Li2ZnSnS4 in I-4 was studied in r2SCAN, where its ρ equals 3.183 g/cm³, its avg. NN distance rNN equals 2.370 Å, its a-axis lattice constant equals 5.628 Å, its c-axis lattice parameter equals 10.74 Å and its mean Li-site bond distance (CN = 4) equals 2.430 Å. Measurements on Li2ZnSnS4 (phase not stated) find a density of 3.173 g/cm³ (calculated from X-ray cell). MnTe in P6_3/mmc was studied in PBEsol, where its a-axis lattice constant equals 3.971 Å, its ρ equals 7.172 g/cm³, its avg. NN distance rNN equals 2.766 Å and its minimum first-shell coordination distance d_min of Mn equals 2.766 Å. Measurements on MnTe (P63/mmc) find a = 4.12, c = 6.7 Å (NiAs type, composition may deviate from nominal). Measurements on MnTe (α, NiAs type, P63/mmc) find a density of 6.14 g/cm³ (from older lattice constants, X-ray lattice constants). K2TaSbO6 in P4/mmm was studied in PET-MAD-S 1.6 (machine-learned potential), where its B0 equals 177 GPa. Within PBEsol, Ti3Co3GeSi2 in P-6 (-2.4% uniaxial strain along [1-100]) is found to have a DOS within ~0.2 eV of EF of 0.683 states/eV per atom.